Computed values

Within optB88-vdW//rev-vdW-DF2, SiH3Cl* dissociation to SiH2Cl* + H* on the (111) face of Si-terminated CoSi2 carrying 1.3 ⁱPr-amd per nm² (1.49 nm² cell, iPr-amd: N,N'-diisopropylacetamidinate) (remark: the same calculation in rev-vdW-DF2 missed its lab check on clean surfaces' barriers; DFT didn't follow the whole path) is found to have a barrier height from the adsorbed reactant to the transition state of 0.74 eV and an Ea of the reverse step, with the products adsorbed apart as the reference of 1.48 eV.
the elementary step Al(N(CH3)2)3(ads) → Al(N(CH3)2)2(ads) + N(CH3)2(ads) on Ru-precovered RuAl(100) (Al termination, 22.3 Ru nm⁻²) (1.61 nm² cell) was studied in r²SCAN+rVV10//rev-vdW-DF2 (remark: the same calculation in rev-vdW-DF2 missed its lab check on clean surfaces' barriers; the program warned about an electronic state; the search may have missed a lower arrangement of the layer), where its barrier height from the adsorbed reactant to the transition state equals 0.74 eV, its transition-state energy referenced to the vapor-phase reactant equals -4.10 eV and its change in transition-state energy from the clean surface, with both energies relative to the gas equals -1.92 eV.
Within optB88-vdW//rev-vdW-DF2, the fragmentation of surface-bound CH2C(CH2)NCHC into surface-bound CH2C(CH2)N and CHC on silicon-terminated NiSi2(111) with 15.6 predeposited silicon atoms per square nanometer (1.15 nm² cell) (remark: the same calculation in rev-vdW-DF2 missed its lab check on clean surfaces' barriers; the surface itself rearranges; the barrier may be too high, as the path starts above the reactants' lowest state) is found to have a barrier height from the adsorbed reactant to the transition state of 1.25 eV.
the reaction C2* → 2 C* on Ru/Si-terminated CsCl-type RuSi(110) precovered with 12.3 Si per nm² (0.97 nm² cell) was studied in optB88-vdW//rev-vdW-DF2 (remark: the same calculation in rev-vdW-DF2 missed its lab check on clean surfaces' barriers; the surface itself rearranges; the saddle has no imaginary mode on a rigid slab), where its barrier height from the adsorbed reactant to the transition state equals 1.29 eV.
Within RPBE//rev-vdW-DF2, the reaction Ru(Me-amd)2(CO)2* → Ru(Me-amd)(CO)2* + Me-amd* on Ru(10-15) precovered with 5.9 NH per nm² (1.69 nm² cell, Me-amd: N,N'-dimethylacetamidinate) (remark: the layer rearranges into a higher form than its reference, and a lower one may exist; the search may have missed a lower arrangement of the layer; the reactant is unbound in this method, so this means little) is found to have a barrier height from the adsorbed reactant to the transition state of 0.09 eV.
the reaction chd* → cyclo[CH2CHCHCHCHCH]* + H* on Si/Ti-terminated C54-TiSi2(131) (axes a < b < c) (chd: 1,3-cyclohexadiene) was studied in r²SCAN+rVV10//rev-vdW-DF2 (remark: the same calculation in rev-vdW-DF2 missed its lab check), where its barrier height from the adsorbed reactant to the transition state equals 0.60 eV and its transition-state energy referenced to the vapor-phase reactant equals -1.34 eV.
the reaction cyclo[C(CH3)(NCH3)N(CH3)SiH]* → SiHN(C(CH3)(NCH3))(CH3)* on Ni/Si-terminated NiSi(010) (axes b < a < c) was studied in r²SCAN+rVV10//rev-vdW-DF2 (remark: the same calculation in rev-vdW-DF2 missed its lab check), where its barrier height from the adsorbed reactant to the transition state equals 0.16 eV.
Within r²SCAN+rVV10//rev-vdW-DF2, the reaction Si3H8* → SiH3SiH2* + SiH3* on Si-terminated PtSi(011) (axes b < a < c) precovered with 5.1 F per nm² (1.58 nm² cell) (remark: the same calculation in rev-vdW-DF2 missed its lab check on clean surfaces' barriers; it may split as it lands; the barrier may be too high, as the path starts above the reactants' lowest state; the surface itself rearranges; the layer rearranges into a higher form than its reference, and a lower one may exist) is found to have a barrier height from the adsorbed reactant to the transition state of 3.78 eV.
the reaction Rh(EtCp)(cod)* → Rh(cod)* + (EtCp)* on Rh(211) precovered with 7.9 O per nm² (1.78 nm² cell, cod: 1,5-cyclooctadiene) was studied in r²SCAN+rVV10//rev-vdW-DF2 (remark: the same calculation in rev-vdW-DF2 missed its lab check on clean surfaces' barriers; the slab's lower magnetic state isn't used), where its barrier height from the adsorbed reactant to the transition state equals 0.96 eV.
Within r²SCAN+rVV10//rev-vdW-DF2, Hf(NH2)I4(ads) → Hf(NH2)I3(ads) + I(ads) on HfN(100) with mixed Hf/N termination (remark: the same calculation in rev-vdW-DF2 missed its lab check) is found to have a barrier height from the adsorbed reactant to the transition state of 0.25 eV.
Within optB88-vdW//rev-vdW-DF2, the surface reaction CH3Cl* → CH3* + Cl* on aluminum-terminated D023-ZrAl3(110) (remark: the same calculation in rev-vdW-DF2 missed its lab check) is found to have a barrier height from the adsorbed reactant to the transition state of 0.35 eV and a transition-state energy referenced to the vapor-phase reactant of -0.05 eV.
the reaction Mo(C6H6)2* → Mo(cyclo[CCHCHCHCHCH])(C6H6)* + H* on Mo(321) precovered with 10.8 O per nm² (1.67 nm² cell) was studied in rev-vdW-DF2 (remark: this method missed its lab check on clean surfaces' barriers; includes a transfer of charge that depends on the cell, and is probably overstated; an adsorbed state may be short-lived; it may split as it lands), where its barrier height from the adsorbed reactant to the transition state equals 0.74 eV.